Simulation summary

amorphous phase of In-Ga-Zn-O with 10:1:1 cation stoichiometry, O atom (bonded to 3 In and 1 Zn at 2.00 to 2.41 Å), quenched sample no. 3, free of defects / r2SCAN (remark: such values missed their lab check; a learned potential made the glass; the sign means little, as η is near 1) / C_Q (e²qQ/h) of ¹⁷O -1.38 MHz / quadrupole asymmetry parameter η 0.94
reaction Mo(N(CH3)2)4(NH2)* → Mo(N(CH3)2)4(NH)* + H* on Mo/N-terminated β-Mo2N(001) / rev-vdW-DF2 (remark: this method puts whole depositions too far uphill) / ΔE of reaction with adsorbates at infinite separation -0.48 eV
reaction CH3NH* → CH3N* + H* on ε-TaN(10-11) / non-spin-polarized r²SCAN+rVV10//rev-vdW-DF2 (remark: the same calculation in rev-vdW-DF2 missed its lab check; these minima needn't be the lowest) / forward reaction barrier relative to the local minimum directly before the TS 0.722 eV / intrinsic reverse barrier from the local minimum adjoining the transition state on the product side 0.772 eV
bare W(110), tetrakis(dimethylamido)hafnium adsorbed on a full inhibitor layer of methanesulfonic acid (bound by MeSO3H → CH3SO3* + ½ H2; 6.1 per nm²), less one molecule per cell,, 1.48 nm² cell / r²SCAN+rVV10 (remark: not checked against measurements; its electronic state is in doubt) / adsorption energy of the intact molecule, negative when bound -0.81 eV